First-principles data

amorphous-phase AlF₃, ligand transfer F* + SiCl2(CH3)2 → Cl* + SiFCl(CH3)2, which hands Cl to a top Al atom (originally bonded to 5 F), 1.39 nm² cell / r2SCAN+rVV10 (remark: one site of one small amorphous model) / r(Cl-Al) at the TS, bond formed: 2.26 Å / r(Si-F) at the TS, bond formed: 1.90 Å / Si-Cl separation at the saddle point (bond broken in the reaction): 2.46 Å / F-Al separation at the saddle point (bond broken in the reaction): 1.80 Å / lower bound on the magnitude of the transition-state imaginary frequency: 87 1/cm